Computed values

| Formula | Space group | Case | Theory | Lowest zone-center optical phonon frequency (negative if imaginary) [1/cm] |
|---|---|---|---|---|
| monoclinic Li5CuO4 | C2/m | biaxially strained by -1.5% in the (100) plane, cell otherwise fixed | MACE-MPA-0 (machine-learned potential) | 243.0 |